First-principles data

PET-OMAD-S (machine-learned potential) predicts that Nb at the In position (site 1 of 2) in InSb-IV (space group #63) (1 in 12) has a substitution energy of 1.17 eV.
DFT-PBEsol predicts that Zn at the In position in Ba5 In1 Pt2 (space group #69) (1 in 4) has a substitution energy of 0.83 eV.
r2SCAN+SOC predicts that Pt at the Au position in Au2 Nb3 (space group #139) (1 in 10) has a substitution energy of -0.63 eV.
r2SCAN+rVV10 gives vanadium at the Ti position (next to 2 As, 3 Ga and 10 Ti) in As3 Ga3 Ti10 (space group #189) (1 in 20) a substitution energy of 0.80 eV.
SOGGA predicts that Sn substituting for Cu (site 2 of 2) in Cu3SbS4 (space group Pmn21) (1 in 12) (remark: doubtful: it includes the strain energy of another functional's geometry) has a substitution energy of 0.43 eV.
DFT (r2SCAN) gives S at the Cl position in Cl2 H4 Mn1 O2 (space group #12) (1 in 8) (remark: not the ground state) a substitution energy of 2.24 eV.
SevenNet-0 (machine-learned potential) predicts that Se at the P position in P1 Pb3 Zr5 (space group #193) (1 in 4) has a substitution energy of 0.42 eV.
DFT-PBEsol predicts that Nb at the Bi position (site 2 of 2) in Bi4 Ge1 Te7 (space group #164) (1 in 12) (remark: doubtful: it includes the strain energy of another functional's geometry) has a substitution energy of 0.79 eV.
vdW-DF3-opt2 gives As substituting for Se in PbSe2 (space group I4/mcm) (1 in 16) (remark: doubtful) a substitution energy of 0.71 eV.
PBEsol+D3(BJ) gives Se at the As position (site 2 of 2) in As2 In7 Sb5 (space group #1) (1 in 4) (remark: doubtful: it includes the strain energy of another functional's geometry) a substitution energy of -0.18 eV.
r2SCAN+D3(BJ) predicts that I at the Te position (next to 2 Bi, 3 In and 1 Sb) in Bi1 In2 Sb1 Te4 (space group #10) (1 in 16) (remark: doubtful: it includes the strain energy of another functional's geometry) has a substitution energy of 0.12 eV.
DFT-PBEsol predicts that Co at the Fe position in Fe1 Ni5 P1 (space group #123) (1 in 4) has a substitution energy of 0.51 eV.
vdW-DF3-opt2 gives Au substituting for As (6-fold site) in As2Se3 (space group C2/m) (1 in 12) (remark: doubtful: it includes the strain energy of another functional's geometry) a substitution energy of 0.91 eV.
PET-OMat-S (machine-learned potential) predicts that Al at the Ge position (site 2 of 3) in Ge6 Mn6 Sm1 (space group #191) (1 in 18) has a substitution energy of -0.13 eV.
DFT-PBEsol gives Zn substituting for Ge in HfTaGe (space group I4/mmm) (1 in 10) a substitution energy of 1.79 eV.
DFT (LDA) gives Sr at the Ca position in Ca6 N1 S1 Sn2 (space group #225) (1 in 18) (remark: doubtful: it includes the strain energy of another functional's geometry) a substitution energy of 0.28 eV.
DFT-PBEsol predicts that Ta at the Ga position in Ga2 S2 Te1 (space group #109) (1 in 16) has a substitution energy of 2.08 eV.
hybrid DFT (HSE06) predicts that Si at the Al position (site 4 of 4) in Al4 As7 Ga4 Sb1 (space group #8) (1 in 8) (remark: doubtful) has a substitution energy of 2.13 eV.
PET-OMat-S (machine-learned potential) predicts that Li at the Cu position in Cu1 Fe2 Sc5 (space group #69) (1 in 4) has a substitution energy of 1.01 eV.
DFT (r2SCAN) gives Zn at the Ni position in Cu1 Ni1 Sn2 (space group #51) (1 in 8) a substitution energy of 0.73 eV.
r2SCAN+D3(BJ) predicts that W at the Pt position in Pt1 Ti3 (space group #223) (1 in 8) has a substitution energy of 3.27 eV.
DFT-PBEsol gives Zr at the Mo position in Mo1 P1 (space group #156) (1 in 18) a substitution energy of -0.72 eV.
GAM gives Al at the Mg position in B1 Ir4 Mg2 Sc2 (space group #139) (1 in 8) (remark: doubtful: it includes the strain energy of another functional's geometry) a substitution energy of -0.80 eV.
DFT (LDA) gives Ir at the Ca position (10-fold site) in Ca3 O1 Si1 (space group #74) (1 in 18) (remark: doubtful: it includes the strain energy of another functional's geometry) a substitution energy of 3.90 eV.
r2SCAN+SOC gives Hf at the Y position (12-fold site) in O1 Y4 (space group #221) (1 in 32) a substitution energy of 0.14 eV.
SevenNet-l3i5+D3(BJ) (machine-learned potential) predicts that Ge at the Al position (site 1 of 2) in Al3 Ga1 In2 Sb6 (space group #1) (1 in 9) has a substitution energy of 0.76 eV.
MACE-MPA-0 (machine-learned potential) gives P at the As position in lautite (CuAsS) (1 in 16) a substitution energy of -0.01 eV.
r2SCAN+SOC predicts that Zn at the In position (site 1 of 3) in Co1 In6 (space group #123) (1 in 24) has a substitution energy of 0.26 eV.
r2SCAN+D3(BJ)+SOC predicts that Al substituting for Si in MgPtSi (space group Pnma) (1 in 16) (remark: doubtful: it includes the strain energy of another functional's geometry) has a substitution energy of -0.31 eV.
DFT-PBEsol gives Sc at the Ta position (next to 6 Nb and 2 Ta) in ordered Ta0.1875Nb0.8125 (space group #38) (1 in 6) a substitution energy of 0.68 eV.
rVV10 gives Se substituting for S in Y2TeS (space group P63/mmc) (1 in 8) (remark: doubtful: it includes the strain energy of another functional's geometry) a substitution energy of 0.82 eV.
DFT-PBEsol predicts that Pb at the Cu position in wurtzite-stannite MgCu2SiS4 (1 in 8) has a substitution energy of 2.34 eV.